First-principles data

LDA gives tetragonal (P42/nmc) HfO2 with Ta on 12.5% of the cation sites and N on 6.25% of the anion sites (stress-free, one quasi-random Hf28Ta4O60N4 cell) (remark: not checked against measurements; the tetragonal cell is distorted, and is tetragonal only on average) a smallest of the three pseudocubic lattice parameters of 4.997 angstrom, an intermediate pseudocubic lattice parameter of 5.033 angstrom and a largest of the three pseudocubic cell lengths of 5.119 angstrom.
r²SCAN+rVV10 gives La:Hf0.5Zr0.5O2 in the antipolar Pbca phase, 6.25 cation% La, with compensating V_O on 1.56% of O sites (-3% biaxial strain relative to the polar phase's (001) plane, lowest-energy orientation for this phase, one Hf15Zr15La2O63 SQS cell) (remark: not checked against measurements) a smallest of the three pseudocubic lattice parameters of 4.914 angstrom, an intermediate pseudocubic lattice parameter of 5.123 angstrom and a largest of the three pseudocubic cell lengths of 5.318 angstrom.
r²SCAN+rVV10 predicts that (La, Ta) co-doped monoclinic HfO2 (P21/c) with 6.25% La and 6.25% Ta on the cation sites (+2% biaxial strain relative to the polar phase's (001) plane, lowest-energy orientation for this phase, one Hf28La2Ta2O64 SQS cell) (remark: not checked against measurements) has a smallest of the three pseudocubic lattice parameters of 5.147 angstrom, an intermediate pseudocubic lattice parameter of 5.159 angstrom and a largest of the three pseudocubic cell lengths of 5.360 angstrom.
LDA predicts that Ce-doped m-Hf0.5Zr0.5O2 (P21/c), 12.5 cat% Ce (+2% biaxial strain relative to the polar phase's (111) plane, lowest-energy orientation for this phase, one Hf14Zr14Ce4O64 SQS cell) (remark: not checked against measurements) has a smallest of the three pseudocubic lattice parameters of 4.972 angstrom, an intermediate pseudocubic lattice parameter of 5.096 angstrom and a largest of the three pseudocubic cell lengths of 5.321 angstrom.
r²SCAN+rVV10 gives O-deficient, La-doped monoclinic HfO2 (P21/c), 12.5% of cation sites holding La and 3.12% of O sites empty for charge neutrality (-2% biaxial strain relative to the polar phase's (001) plane, lowest-energy orientation for this phase, one Hf28La4O62 SQS cell) (remark: not checked against measurements) a smallest of the three pseudocubic lattice parameters of 4.992 angstrom, an intermediate pseudocubic lattice parameter of 5.163 angstrom and a largest of the three pseudocubic cell lengths of 5.424 angstrom.
r2SCAN predicts that Gd-doped tetragonal (P42/nmc) Hf0.5Zr0.5O2 with Gd on 12.5% of cation sites and compensating vacancies on 3.12% of O sites (-2% biaxial strain relative to the polar phase's (001) plane, lowest-energy orientation for this phase, one Hf14Zr14Gd4O62 SQS cell) (remark: not checked against measurements; the tetragonal cell is distorted, and is tetragonal only on average; nearer to cubic than to tetragonal) has a smallest of the three pseudocubic lattice parameters of 4.996 angstrom, an intermediate pseudocubic lattice parameter of 5.179 angstrom and a largest of the three pseudocubic cell lengths of 5.217 angstrom.
r²SCAN+rVV10 gives monoclinic (P21/c) ZrO2 with Ba on 3.12% of the cation sites and compensating vacancies on 1.56% of the O sites (clamped to the polar phase's (001) plane at -2% biaxial strain, in its own lowest orientation, one quasi-random Zr31BaO63 cell) (remark: not checked against measurements) a smallest of the three pseudocubic lattice parameters of 4.961 angstrom, an intermediate pseudocubic lattice parameter of 5.186 angstrom and a largest of the three pseudocubic cell lengths of 5.365 angstrom.
HSE06 gives 6.25 cat.% Sc-doped tetragonal HfO2 (P42/nmc) with 1.56% compensating plus 3.12% uncompensated vacancies on the O sites (stress-free, Hf30Sc2O61 SQS supercell, one configuration) (remark: not checked against measurements; the tetragonal cell is distorted, and is tetragonal only on average) a smallest of the three pseudocubic lattice parameters of 5.056 angstrom, an intermediate pseudocubic lattice parameter of 5.092 angstrom and a largest of the three pseudocubic cell lengths of 5.153 angstrom.